Computed values

Formula  Case  Method  Remark  Result
the aqueous oxidation of the Ge-Si bond of Ge(OH)2F-SiH3 (a cluster model of SiGe) by HO2⁻  3 further explicit waters, etchant at 1 mol/L, multistep oxidation  PBE0-D3(BJ)/SMD//B3LYP-D4  this method missed its lab check; the change with temperature is unreliable; ωB97M-V's barriers for Ge and SiGe are far above those from measured etch rates  log₁₀(k_TST/s⁻¹) per bond (80 °C, [etchant] = 1 M) 3.2
Ge–H bond cleavage in the germanium cluster model GeH(GeH3)(OH)-H by HF2⁻ in aqueous solution  3 extra explicit H2O, [etchant] = 1 M, direct route, no adduct  r²SCAN-D4/SMD//B3LYP-D4  this method missed its lab check; the change with temperature is unreliable; ωB97M-V's barriers for Ge and SiGe are far above those from measured etch rates  log₁₀(k_TST/s⁻¹) per bond (80 °C, [etchant] = 1 M) -3.3
the aqueous cleavage of the Ga-N bond of [Ga(OH)3-NH2]⁻ (a cluster model of GaN in an alkali) by HF2⁻  3 further explicit waters, etchant at 1 mol/L, a path on which the metal first binds the new group  r²SCAN-D4/SMD//B3LYP-D4  this method missed its lab check; the change with temperature is unreliable; continuum solvation is poor at so high a charge; the metal has fewer neighbors than in many solids, so may react far more easily than its film; the metal may hold too few waters; ωB97M-V's barriers on metals are below measured ones  log₁₀(k_TST/s⁻¹) per bond (80 °C, [etchant] = 1 M) 10.0
aqueous cleavage of the In-O bond of In(OH)2(H2O)-OSi(OH)3 (a cluster model of a silicate of In) by acid hydrolysis with H3O⁺  with 3 extra water molecules treated explicitly, 1 mol L⁻¹ etchant, via hydrolysis  LC-ωPBE-D3(BJ)/SMD//B3LYP-D4  this method missed its lab check; the change with temperature is unreliable; the metal has fewer neighbors than in many solids, so may react far more easily than its film; the metal may hold too few waters; ωB97M-V's barriers on metals are below measured ones; forms with a further bridge, which can be much lower, were left out  log₁₀(k_TST/s⁻¹) per bond (80 °C, [etchant] = 1 M) 6.6; log₁₀(k_TST/s⁻¹) per bond (160 °C, [etchant] = 1 M) 7.7